SOGGA run on In3GaAs4 [Pmm2] finished: highest zone-center phonon frequency of the computed cell = 245.4 1/cm